Simulation summary

compound	space group	theory	DOS_bulk(EF) [states/(eV atom)]
cubic triniobium aluminide	No. 223	r2SCAN	1.75
cubic hafnium(III) nitride	No. 225	RPBE on rescaled r2SCAN geometries	0.315